With r2SCAN+rVV10, we obtain for one adsorbed C atom on the bare (110) surface of GaAs (remark: the adatom is metastable, as it's lower once it enters or rearranges the surface) a nearest-neighbour distance to Ga at the preferred adsorption site of 1.82 angstrom, an elevation above the unadsorbed surface's outermost atom at the energetically lowest site of -0.81 angstrom, a Bader charge in the most favourable adsorption site of -1.25 e and a magnitude of the adatom's Hirshfeld magnetic moment (spin only) at the lowest-energy site of 0.00 Bohr magnetons.